DFT (r2SCAN) run on tetragonal Cu₂S finished: bulk modulus = 103 GPa
DFT (r2SCAN) run on Fe5GaAl2 [I4/mmm] finished: bulk modulus = 146 GPa
r2SCAN+U run on rhombohedral Zn₂NiSeO₆ [R3] finished: bulk modulus = 152 GPa
DFT (r2SCAN) run on tetragonal Ta-Zn compound Ta₈Zn [I4/mmm] finished: bulk modulus = 192 GPa